diamond cubic Si (space group Fd-3m), interstitial N next to interstitial O, charge 0, spin 1/2, about Cs symmetry, nucleus: Si with 1 O at 1.64 Å, 1 N at 1.74 Å and 2 Si at 2.32 to 2.33 Å, 2.94 Å from the atom with the most spin | r2SCAN on HSE06 geometries (remark: this charge is never the stable one) | integrated spin magnetization in the atom's Voronoi volume 0.014 electrons